We ran r2SCAN+rVV10 on PH3 adsorbed on the clean Ti(0001) surface (coverage 0.84 per nm², reacted: split into P (on Ti) and 3 × H (on Ti), 3 P-H bonds opened) (remark: the slab's magnetism is unchecked; the slab's magnetism is probably much exaggerated) and found that its shortest bond from adsorbate P to surface Ti is 2.37 Å and its shortest bond from adsorbate H to surface Ti is 1.96 Å.